B1 GeC (+3% (001) biaxial strain) was studied in r²SCAN (remark: without LO-TO splitting), where its highest zone-center phonon frequency equals 349 cm⁻¹.